Formula & Space group & Method & Remark & γ$_{surf}$ [J m-2] \\
\hline
(011)-oriented Li$_{18}$Cd$_{11}$Sn$_{9}$SbHS$_{39}$ surface & #1 & DFT-r2SCAN & perhaps lowered by a distortion & 0.38 \\